Calculated properties

compound	symmetry	system	functional	volume [Å³ per atom]
Cs2KMoF6	No. 225	-	Hartree-Fock	21.2
Sr2Si3Al5	No. 115	-	r2SCAN+rVV10	21.0
ordered Zn0.25Hg0.75Te	No. 160	-	r2SCAN+D4	33.3
lead diselenide	No. 140	at a pressure of 1.5 GPa	MACE-MPA-0 (machine-learned potential)	26.6